## HfSiO4 (I41/amd), F on O's site next to Si on Hf's site, charge 0, spin 1/2, about C1 symmetry, nucleus: Hf with 8 O at 2.05 to 2.30 Å, 3.17 Å from the atom with the most spin
DD-PBE0 on HSE06 geometries results
site spin magnetisation (Voronoi-cell integration): 0.000 electrons

## monoclinic HfO2, pair made of strontium on the hafnium site and tungsten on the hafnium site, lowest-energy configuration for each charge state
DFT (r2SCAN) results
remark: not checked against measurements
V_rel (q = 0): 7.7 Å3
slope of the defect formation energy versus biaxial strain in the (001) plane (tensile positive) for charge state 0: -174 meV/%
dE_f/dε (uniaxial stress ∥ [100], tensile ε > 0, q = 0): -66 meV/%

## 4H-SiC(0001):OH (1 OH per top Si), band of the antisymmetric Hf-N stretch of N bonded to two C and Hf (mixed with the skeletal bend at N bonded to two C and Hf; rock of CH3 bonded to N; one mode per cell) at the reacting site after the step O-H* + Hf(NMe2)4 → O-Hf(NMe2)3* + HNMe2, cell area 1.0 nm²
r2SCAN+rVV10 results
remark: an idealized termination; the product may have lower forms; less sure, as it couples to atoms that were held
band composition (share of the assigned motion): 27 %

## amorphous InGaZnO_x (In/Ga/Zn molar ratio 3/2/1), H atom (neighbours Ga at 1.57 Å (which has 3 O), Zn at 1.93 Å (4 O); nearest O at 2.43 and 2.63 Å) at an O vacancy with one H 3.4 Å away (charge 0; as H on metal; the missing O was bonded to 1 Ga and 3 Zn; the metals nearest to the vacant site are Zn at 1.7 Å, Ga at 1.8 Å, Zn at 2.0 Å, In at 3.2 Å and Ga at 3.5 Å)
LAK on r2SCAN geometries results
remark: a learned potential made the glass; this form is never the stable one in HSE06
site-projected s spin magnetisation (PAW sphere): 0.001 electrons

## freestanding (001)-oriented monoclinic Hf0.5Zr0.5O2 (P21/c) thin film with a thickness of 6 cation layers, Hf and Zr in alternate planes, 2×1 cell, bare, doped with 1 La for Hf and 1 F for O per 53 Å² cell, dopants in the middle layers
PBEsol on r2SCAN+rVV10 geometries results
remark: not checked against measurements; its sign can depend on which middle layer the dopants took
Δ(ΔE_vac) on doping (higher minus lower vacuum-level face of the undoped film): -0.05 eV

## a Si vacancy with added 2 H near the interface of amorphous SiO2 on amorphous InGaZnO4, 1.8 Å into the amorphous SiO2 from interface 1
HISS results
remark: one site in one model; includes a wider rearrangement of the stack; not checked against measurements
total detachment energy of 2 H to free atoms at unchanged charge state +2: 9.51 eV
total detachment energy of 2 H to free atoms at unchanged charge state +1: 9.19 eV
total detachment energy of 2 H to free atoms at unchanged charge state 0: 9.08 eV
total detachment energy of 2 H to free atoms, Fermi level at the valence band edge of amorphous InGaZnO4: 9.51 eV
EB (positive = exothermic binding) from 2 atomic H, midgap EF in a-InGaZnO4: 9.46 eV

## ZrO2(-111) (monoclinic, fluorinated surface, 18.0 F/nm²), reaction Zr(DME)* + 4 F* → Zr vacancy + ZrF4(DME)(g) (DME = 1,2-dimethoxyethane) at a top Zr atom (originally bonded to 6 F; already out on the surface, 6.4 Å from its lattice site), restructured surface, 1.33 nm² supercell
rev-vdW-DF2//r2SCAN+rVV10 results
remark: not checked against measurements; includes a rearrangement of the surface; the surface has many rebuilt forms, and lower ones may exist; the surface is metastable, as it has a lower form
energy to desorb the etch product: 2.77 eV

## zinc-blende SiGe, iron on the silicon site, an ordered alloy, charge -2, spin 2, about Td symmetry, nucleus: Si with 4 Ge at 2.38 to 2.40 Å, 3.94 Å from the atom with the most spin, mean of 12 alike
DD-PBE0 on HSE06 geometries results
site spin magnetisation (Voronoi-cell integration): 0.031 electrons